Calculated properties

Pd in place of one Si atom 4.2 Å below the Si-terminated TaSi2(10-12) surface by rev-vdW-DF2 (remark: this method missed its lab check on pure metals) -> E_sub (Pd replacing Si, solid Pd and Si as references) 1.19 eV
H in place of one Zr atom 4.6 Å below the Si-terminated ZrSi2(021) surface, axes c < a < b, H sits at the side of the vacancy, whose formation is included by r2SCAN+rVV10 on rescaled rev-vdW-DF2 geometries (remark: the same calculation in rev-vdW-DF2 missed its lab check on pure metals) -> energy to substitute H for Zr, with H from ½ H2(g) and Zr returned to Zr(s) 4.75 eV
single substitutional S impurity in the surface plane of Mo(111) by RPBE on rescaled rev-vdW-DF2 geometries (remark: the same calculation in rev-vdW-DF2 missed its lab check on pure metals) -> substitutional formation energy E_f (μ_S from gaseous H2S minus H2, μ_Mo from bulk solid Mo) -1.65 eV, segregation energy relative to the equivalent site 5.2 Å below the surface (negative if this site is favored) -3.62 eV
La_W substitutional defect in amorphous W50Si20N30, averaged over the different sites by RPBE on r2SCAN geometries (remark: not checked against measurements; a learned potential made the glass; the glass settled further at some sites) -> substitutional formation energy referenced to bulk La and bulk W 0.57 eV
substitutional Rh at the Ti site 0.4 Å below the Si/Ti-terminated TiSi(210) surface, b < c < a setting by RPBE on rescaled rev-vdW-DF2 geometries (remark: the same calculation in rev-vdW-DF2 missed its lab check on pure metals) -> E_sub (Rh replacing Ti, solid Rh and Ti as references) -0.14 eV, segregation energy relative to the equivalent site 5.1 Å below the surface (negative if this site is favored) -1.24 eV
Zn substituting for one N atom 2.1 Å below the (100) surface of TiN by BEEF-vdW on rescaled rev-vdW-DF2 geometries (remark: the same calculation in rev-vdW-DF2 missed its lab check on pure metals) -> energy to substitute Zn for N, with Zn from Zn(s) and N released as gaseous NH3 minus 3/2 H2 6.11 eV, segregation energy relative to the equivalent site 4.3 Å below the surface (negative if this site is favored) -0.10 eV
one Cu atom filling a single Si vacancy 5.1 Å beneath the Si/Ti-terminated (0001) facet of Ti5Si3 by BEEF-vdW on rescaled rev-vdW-DF2 geometries (remark: the same calculation in rev-vdW-DF2 missed its lab check on pure metals) -> E_sub (Cu replacing Si, solid Cu and Si as references) 2.17 eV
H_Nb defect 2.2 Å below the Nb(110) surface, H relaxed to one side of the vacancy, including the energy of vacancy formation by r2SCAN+rVV10 on rescaled rev-vdW-DF2 geometries (remark: the same calculation in rev-vdW-DF2 missed its lab check on pure metals; metastable, as a structure with a displaced host atom lies over 1 eV lower) -> energy to substitute H for Nb, with H from ½ H2(g) and Nb returned to Nb(s) 2.20 eV, segregation energy relative to the equivalent site 4.6 Å below the surface (negative if this site is favored) 0.15 eV